Calculated properties

wurtzite BeO, Sc on the Be site; DFT-r2SCAN; distance from the Sc atom to its nearest neighbour, O (charge +1): 1.92 Å; displacement of the Sc atom from the lattice site (charge +1): 0.12 Å; distance from the Sc atom to its nearest neighbour, O (charge 0): 1.95 Å; displacement of the Sc atom from the lattice site (charge 0): 0.22 Å; distance from the Sc atom to its nearest neighbour, O (charge -1): 2.02 Å; displacement of the Sc atom from the lattice site (charge -1): 0.33 Å